DFT results

Task: estimate the GGA-PBEsol result for neutral Pt on the Au site (Pt_Au) in tetragonal Au4Pt5 (space group I4/mmm) (27-atom cell) (remark: doubtful).
Answer: DOS within ~0.4 eV of EF 1.059 states/eV per atom

Task: estimate the GGA-PBEsol result for the neutral Li interstitial (Li_i) in monoclinic Ga6In2N7Sb (space group Pm) (32-atom cell).
Answer: DOS within ~0.4 eV of EF 0.103 states/eV per atom

Q: What does GGA-PBEsol give for orthorhombic InTiMg4 (space group Amm2)?
A: The DOS within ~0.4 eV of EF is 0.812 states/eV per atom, the spin polarization around the Fermi energy is 8.87 %, the maximum local spin moment is 0.704 μB and the enthalpy of mixing ΔH_mix from the Amm2 end members Ti5In and Mg5In is 124 meV per atom.

Task: estimate the PBEsol+D3(BJ) result for a Cd substitutional on Ga (Cd_Ga) in tetragonal GaZnAg6 (space group P4/mmm) (1 in 4).
Answer: DOS within ~0.4 eV of EF 0.297 states/eV per atom

Task: estimate the r2SCAN+D3(BJ)+SOC result for a neutral vacant Sr site (Va_Sr) (site 2 of 4) in tetragonal Bi4Sr10O3 (space group I4/mmm) (34-atom cell) (remark: doubtful).
Answer: DOS within ~0.4 eV of EF 0.310 states/eV per atom

Task: estimate the rev-vdW-DF2 result for hexagonal PtY3Mg3Si2 (space group P-62m).
Answer: DOS within ~0.4 eV of EF 0.406 states/eV per atom

Q: What does GGA-PBEsol give for an Al substitutional on Pt (Al_Pt) in cubic Ag3Pt (space group Pm-3m) (1 in 8)?
A: The DOS within ~0.4 eV of EF is 0.275 states/eV per atom.

Task: estimate the HSE06+D3(BJ) result for Mo3ReS4Se4 (space group P3m1).
Answer: DOS within ~0.4 eV of EF 0.203 states/eV per atom

Task: estimate the r2SCAN+D3(BJ)-ATM result for orthorhombic MoTiV2O8 (space group Cmm2).
Answer: DOS within ~0.4 eV of EF 0.336 states/eV per atom, spin polarization around the Fermi energy 94.48 % and maximum local spin moment 1.317 μB

Task: estimate the r2SCAN+SOC result for tetragonal ordered Ta0.5Nb0.5Ru2Co (space group P4/mmm).
Answer: DOS within ~0.4 eV of EF 1.009 states/eV per atom

Task: estimate the r2SCAN+SOC result for a Be substitutional on Au (Be_Au) in cubic CuAu3 (space group Pm-3m) (1 in 24).
Answer: DOS within ~0.4 eV of EF 0.303 states/eV per atom

Q: What does r²SCAN give for a Nb substitutional on Ti (Nb_Ti) in cubic AlCoMoTi (space group F-43m) (25% Nb)?
A: The DOS within ~0.4 eV of EF is 0.682 states/eV per atom, the spin polarization around the Fermi energy is -6.36 %, the total magnetization of the cell is 14.52 μB and the maximum local spin moment is 1.876 μB.

Task: estimate the GGA-PBEsol result for a neutral Ba vacancy in Ba2Pd4ZnIn3 (space group C222) (30-atom cell).
Answer: DOS within ~0.4 eV of EF 0.492 states/eV per atom

Q: What does r²SCAN give for a neutral Cr-on-Ti antisite in Hf2TiCrN4 (space group I-4m2) (32-atom cell) (remark: doubtful)?
A: The DOS within ~0.4 eV of EF is 0.349 states/eV per atom, the spin polarization around the Fermi energy is 18.21 %, the total magnetization of the cell is 13.13 μB and the maximum local spin moment is 2.798 μB.

Task: estimate the r²SCAN result for triclinic ordered PtS0.25Se1.25Te0.5 (space group P1).
Answer: DOS within ~0.4 eV of EF 0.264 states/eV per atom

Q: What does AM05 give for neutral Nb on the Pd site (Nb_Pd) (site 3 of 4) in tetragonal Pd9Nb2Y (space group P4/mmm) (24-atom cell)?
A: The DOS within ~0.4 eV of EF is 0.533 states/eV per atom.